Computed values

[r2SCAN+rVV10] Sr2CrPbO6 (Fm-3m): DOS near EF (about ±0.2 eV) = 0.480 states/eV per atom, spin polarization near the Fermi level = 100 %, maximum spin magnetic moment on a single atom = 2.073 μ_B
[DFT (PBEsol)] platinum dibismuthide (P31m), -4.5% (0001) biaxial strain, out-of-plane dimension fixed: DOS near EF (about ±0.2 eV) = 0.345 states/eV per atom, ΔE vs. the undeformed cell = 63.47 meV per atom, direction-averaged in-plane stress σip (positive for tension) = -9.916 GPa
[rVV10] FeNbS4 (iron niobium sulfide) (P-6m2): DOS near EF (about ±0.2 eV) = 0.707 states/eV per atom, spin polarization near the Fermi level = -22.75 %, maximum spin magnetic moment on a single atom = 1.635 μ_B, G_Hill = 19.68 GPa, Young's modulus (Voigt–Reuss–Hill average) = 52.26 GPa, c11 = 146.8 GPa
[r2SCAN+rVV10] RuSi2 (ruthenium silicide) (Fm-3m): DOS near EF (about ±0.2 eV) = 0.683 states/eV per atom, average band velocity magnitude at EF = 6.165 10⁵ m/s
[DFT (PBE)] Mg6Zn2BN (P4/mmm): DOS near EF (about ±0.2 eV) = 0.420 states/eV per atom, G_Hill = 30.86 GPa, Young's modulus (Voigt–Reuss–Hill average) = 78.36 GPa, c11 = 115.9 GPa, c12 = 22.04 GPa, c13 = 29.50 GPa
[r2SCAN meta-GGA] Ni6GeSi (P4/mmm), -3% biaxial strain in the (001) plane (remark: doubtful): DOS near EF (about ±0.2 eV) = 0.445 states/eV per atom
[RPBE] V2RuFe intermetallic (P4/mmm), biaxial ε∥ = -1.6%, (100) plane: DOS near EF (about ±0.2 eV) = 1.164 states/eV per atom, spin polarization near the Fermi level = 33.28 %, maximum spin magnetic moment on a single atom = 1.736 μ_B, ΔE vs. the undeformed cell = 5.799 meV per atom, direction-averaged in-plane stress σip (positive for tension) = -4.612 GPa
[DFT (PBEsol)] PtNiGe (platinum nickel germanide) (P6_3/mmc): DOS near EF (about ±0.2 eV) = 0.602 states/eV per atom
[DFT-LDA] Ba2CdTeS6 (I4/m), at 3 GPa: DOS near EF (about ±0.2 eV) = 0.224 states/eV per atom
[DFT (PBEsol)] ZrNb2N3 (Immm): DOS near EF (about ±0.2 eV) = 0.385 states/eV per atom
[MS2] Ta2VN3 (tantalum vanadium nitride) (P-62m): DOS near EF (about ±0.2 eV) = 0.172 states/eV per atom
[DFT (PBEsol)] Pt3NiAl4 intermetallic (R3): DOS near EF (about ±0.2 eV) = 0.203 states/eV per atom
[DFT (PBE)] TaV2MoSe6 (R3): DOS near EF (about ±0.2 eV) = 0.609 states/eV per atom, spin polarization near the Fermi level = 62.47 %, maximum spin magnetic moment on a single atom = 1.573 μ_B
[DFT (PBEsol)] rhombohedral antimony (R-3m), +1.2% strain applied along the [0001] axis (remark: doubtful: the k-mesh, or the interpolation on it, may be too coarse): DOS near EF (about ±0.2 eV) = 0.076 states/eV per atom
[r2SCAN meta-GGA] NiCu5 (P4/mmm), +1% uniaxial strain along [100]: DOS near EF (about ±0.2 eV) = 0.427 states/eV per atom
[DFT-LDA] TiVFe2 intermetallic (P4/mmm), +1.2% strain applied along the [001] axis: DOS near EF (about ±0.2 eV) = 1.065 states/eV per atom, average band velocity magnitude at EF = 2.201 10⁵ m/s, spin polarization near the Fermi level = 41.06 %, maximum spin magnetic moment on a single atom = 0.361 μ_B
[DFT (PBEsol)] HfZrTiN3 (hafnium zirconium titanium nitride) (P3m1), biaxial ε∥ = +3%, (0001) plane: DOS near EF (about ±0.2 eV) = 0.350 states/eV per atom, ΔE vs. the undeformed cell = 27.20 meV per atom, direction-averaged in-plane stress σip (positive for tension) = 13.46 GPa
[r2SCAN meta-GGA] ZrZn4Sb2As2 (P4/mmm), biaxial ε∥ = +3%, (001) plane: DOS near EF (about ±0.2 eV) = 0.247 states/eV per atom, direction-averaged in-plane stress σip (positive for tension) = 2.861 GPa
[DFT (PBE)] PdSnSb2 (palladium tin antimonide) (R3m): DOS near EF (about ±0.2 eV) = 0.401 states/eV per atom, average band velocity magnitude at EF = 7.091 10⁵ m/s
[DFT (PBE)] Ru7Rh3 intermetallic (P3m1), biaxial ε∥ = +3%, (10-10) plane: DOS near EF (about ±0.2 eV) = 1.050 states/eV per atom
[r2SCAN meta-GGA] TaNbC2 (tantalum niobium carbide) (P-6m2), at a pressure of 5 GPa: DOS near EF (about ±0.2 eV) = 0.416 states/eV per atom, average band velocity magnitude at EF = 6.343 10⁵ m/s
[PW91] V3B4 (vanadium boride) (Immm), biaxial ε∥ = +2%, (010) plane: DOS near EF (about ±0.2 eV) = 0.421 states/eV per atom
[PBE+D3(BJ)] V2S3Te (P3m1): DOS near EF (about ±0.2 eV) = 0.605 states/eV per atom, spin polarization near the Fermi level = -46.17 %, maximum spin magnetic moment on a single atom = 0.763 μ_B
[revTPSS] CuGaO2 (Cmc21), at 2.5 GPa (remark: doubtful): DOS near EF (about ±0.2 eV) = 0.096 states/eV per atom